Computed values

1. FeGeSe (No. 14): r²SCAN shifted to the HSE06 gap calculated absorption onset energy minus bandgap 0.17 eV, lowest photon energy with direct absorption coefficient α_dir ≥ 10 μm⁻¹ 1.85 eV, α_direct at λ = 589 nm 19 per μm, ideal solar conversion efficiency of a 0.5 micron thick PV cell without phonon-assisted absorption 27.0 %
2. ordered K1.5Li1.5As (No. 166): r²SCAN+rVV10 shifted to the HSE06 gap calculated absorption onset energy minus bandgap 0.22 eV, lowest photon energy with direct absorption coefficient α_dir ≥ 10 μm⁻¹ 2.52 eV, α_direct at λ = 589 nm 4.3 per μm, ideal solar conversion efficiency of a 0.5 micron thick PV cell without phonon-assisted absorption 22.3 %
3. C2H12BI3N2 (No. 11): r²SCAN+rVV10 shifted to the HSE06 gap calculated absorption onset energy minus bandgap 0.04 eV, lowest photon energy with direct absorption coefficient α_dir ≥ 10 μm⁻¹ 1.85 eV, ideal solar conversion efficiency of a 0.5 micron thick PV cell without phonon-assisted absorption 26.2 %
4. PtIrI6Br (No. 149): r²SCAN+rVV10 shifted to the HSE06 gap calculated absorption onset energy minus bandgap 0.33 eV, lowest photon energy with direct absorption coefficient α_dir ≥ 10 μm⁻¹ 1.38 eV, α_direct at λ = 589 nm 35 per μm, ideal solar conversion efficiency of a 0.5 micron thick PV cell without phonon-assisted absorption 22.7 %